Computed values

## B2 CuPd in Pm-3m, -2% biaxial strain in the (001) plane
GGA-PBEsol results
remark: without LO-TO splitting
highest Γ-point phonon frequency: 233 cm-1

## ZrSnS4 in #10, uniaxial strain ∥ [001]: -2%
DFT-LDA results
remark: without LO-TO splitting
highest Γ-point phonon frequency: 342 cm-1

## ordered Mg0.5Zn0.5Se in #160
PET-OMat-S+D3(BJ) (machine-learned potential) results
remark: without LO-TO splitting
highest Γ-point phonon frequency: 300 cm-1

## NaBiTi2O6 in P4mm
GGA-PBE results
remark: without LO-TO splitting
highest Γ-point phonon frequency: 769 cm-1

## Sn2CGe in #115
SevenNet-l3i5 (machine-learned potential) results
remark: without LO-TO splitting
highest Γ-point phonon frequency: 405 cm-1

## ordered GeS0.25Se0.75 in #123
r2SCAN meta-GGA results
remark: without LO-TO splitting
highest Γ-point phonon frequency: 196 cm-1

## Sr2SiCO6 in R32, +3% biaxial strain in the (0001) plane
GGA-PBE results
remark: without LO-TO splitting
highest Γ-point phonon frequency: 1329 cm-1

## hcp iridium in #194
GGA-PBE results
remark: without LO-TO splitting
highest Γ-point phonon frequency: 198 cm-1